Computed values

trigonal ZrV5CN5 [#156]
functional: r2SCAN
average volume per atom: 9.2 Å³ per atom

hexagonal W3NbS8 [#187]
functional: PBE+D3(BJ)
density ρ: 7.055 g/cc
avg. NN distance r_NN: 2.421 Å
a-axis lattice constant: 3.189 Å
c-axis length: 24.08 Å
average distance from the Nb site to its 6 nearest neighbors: 2.441 Å

monoclinic Al10P8SbAs [#6]
functional: PBE+D3
directionally averaged hole effective mass (harmonic mean): 0.318 m_e

orthorhombic CdGeCS [#25]
functional: PET-MAD-S 1.6 (machine-learned potential)
E_form: 0.22 eV/atom